Calculated properties

formula & symmetry & method & electron effective mass [electron masses] \\
\hline
Fr5HF4 & I4/m & DFT-PBEsol & 0.63 \\